First-principles data

At the DFT (PBEsol) level, SrGa4 [I4/mmm] shows a resistivity at 300 K of a square wire 8 nm wide of 36.7 μΩ cm.

According to DFT (PBEsol), As2KSnZn4 [R-3m] has a resistivity at 300 K of a square wire 8 nm wide of 44.5 μΩ cm.

At the DFT (PBEsol) level, AlIrLi2 [F-43m] shows a resistivity at 300 K of a square wire 8 nm wide of 20.8 μΩ cm.

At the DFT (PBEsol) level, H3Li2Pt2 [Pmmm] shows a resistivity at 300 K of a square wire 8 nm wide of 6.2 μΩ cm.

At the DFT (PBEsol) level, Al3Pt2 [P-3m1] shows a resistivity at 300 K of a square wire 8 nm wide of 20.9 μΩ cm.

At the DFT (PBEsol) level, BaCuP [P63/mmc] shows a resistivity at 300 K of a square wire 8 nm wide of 83.4 μΩ cm.

At the DFT (PBEsol) level, CuPSiZr [P4/nmm] shows a resistivity at 300 K of a square wire 8 nm wide of 51.2 μΩ cm.

According to DFT (PBEsol), B2 AlCo [Pm-3m] has a resistivity at 300 K of a square wire 8 nm wide of 32.8 μΩ cm.

At the DFT (PBEsol) level, YPd2Si2 [I4/mmm] shows a resistivity at 300 K of a square wire 8 nm wide of 15.9 μΩ cm.

According to DFT (PBEsol), AsNbSi [P4/nmm] has a resistivity at 300 K of a square wire 8 nm wide of 81.1 μΩ cm.

According to DFT (PBEsol), Mg2Pd2Sr [I4/mmm] has a resistivity at 300 K of a square wire 8 nm wide of 17.2 μΩ cm.

At the DFT (PBEsol) level, C2HfSc [R-3m] shows a resistivity at 300 K of a square wire 8 nm wide of 18.8 μΩ cm.

At the DFT (PBEsol) level, Al2ScY [Fm-3m] shows a resistivity at 300 K of a square wire 8 nm wide of 57.4 μΩ cm.

At the DFT (PBEsol) level, AlGaNa [P4/nmm] shows a resistivity at 300 K of a square wire 8 nm wide of 24.2 μΩ cm.

According to DFT (PBEsol), AsBe2Sc3Si2 [R-3m] has a resistivity at 300 K of a square wire 8 nm wide of 28.8 μΩ cm.

According to DFT (PBEsol), half-Heusler MgNiSb [F-43m] has a resistivity at 300 K of a square wire 8 nm wide of 18.7 μΩ cm.